| formula | system | method | remark | initial-state O 1s binding-energy shift (relative to its element's mean in the defect-free film) [eV] | initial-state O 1s binding-energy shift (relative to the same atom without the defect) [eV] |
|---|---|---|---|---|---|
| underdense amorphous InGaZnO4 of density 4.75 g/cm³ | O atom (bonded to 2 In and 2 Zn; 2.88 Å from the defect) at an O vacancy holding two H (charge 0; as two H on metals; the missing O was bonded to 1 In and 3 Zn; nearest metals Zn at 1.9 Å, In at 2.0 Å, Zn at 2.1 Å, Zn at 2.9 Å and Zn at 3.1 Å) | DFT (r2SCAN) | not checked against measurements; a learned potential made the glass; with the core hole its sign may differ | -0.18 | -0.02 |